First-principles data

Q: What does MACE-MPA-0 (machine-learned potential) give for Ba$_{4}$Zr$_{3}$SnO$_{12}$ (barium zirconium tin oxide) [P4/mmm]?
A: The minimum optical phonon frequency ω$_{min}$ at the Γ point (imaginary modes negative) is 55.93 cm-1.

Q: What does LDA give for TaNbCN [P$\bar{6}$m2] (+2% biaxial (0001) strain at constant perpendicular cell length)?
A: The electronic density of states near the Fermi level (within about 0.2 eV) is 0.519 states/eV per atom.

Task: estimate the PBEsol+D3(BJ) result for an ultrathin sheet of InGaSSe.
Answer: electron affinity 4.47 eV

Q: What does PBEsol give for the Fe-Pt-Pd compound Fe$_{9}$PtPd$_{2}$ [P4/mmm] (-1% biaxial strain parallel to (001))?
A: The net magnetization is 2.09 μB/atom.